First-principles data

hexagonal La2O3 (P-3m1), Hf on La's site next to Sr on La's site, charge +1, spin 1/2, about C1 symmetry, nucleus: La with 8 O at 2.34 to 2.86 Å, 2.81 Å from the atom with the most spin
functional: PBEsol on HSE06 geometries
remark: a lower, rearranged state exists; the isotropic part lacks core polarization
isotropic ¹³⁹La hyperfine coupling a: -11.9 MHz
axial ¹³⁹La hyperfine coupling b (A∥ = a + 2b): -0.90 MHz